Computed values

[PBE+D3(BJ)] PtO2, sheet, two layers, turned 180°, O over a deeper O: electron affinity = 5.47 eV
[rVV10] SnBiSbTe4, atomically thin sheet, two monolayers stacked with a 180° twist, tellurium above tellurium (remark: doubtful): electron affinity = 4.58 eV
[HSE06] germanium carbide, atomically thin sheet, two monolayers in the same orientation, carbon above carbon: electron affinity = 2.99 eV
[PBE] hafnium diselenide, atomically thin sheet, untwisted bilayer, Se over a subsurface Se site of the other layer: electron affinity = 5.00 eV
[HSE06@PBE] InTe, sheet, two layers, parallel, Te over a hollow (remark: doubtful): electron affinity = 3.73 eV
[PBE] molybdenum diselenide, atomically thin sheet: electron affinity = 3.81 eV
[BLYP+D3] Al2SeS, atomically thin sheet, parallel-stacked bilayer with Se in the hollow position (remark: doubtful): electron affinity = 3.51 eV
[r2SCAN] Bi2SeTe2, sheet, two layers, parallel, Te over Te (remark: doubtful): electron affinity = 5.14 eV
[rev-vdW-DF2] molybdenum disulfide, atomically thin sheet: electron affinity = 4.34 eV
[rev-vdW-DF2] lead selenide, atomically thin sheet, double layer, 180° relative rotation, Pb facing a hollow of the other layer (remark: doubtful): electron affinity = 5.90 eV
[r²SCAN+rVV10] WSSe, atomically thin sheet, two monolayers in the same orientation, selenium above tungsten (remark: doubtful): electron affinity = 4.80 eV
[LDA] platinum diselenide, atomically thin sheet, two monolayers in the same orientation, selenium above platinum: electron affinity = 4.69 eV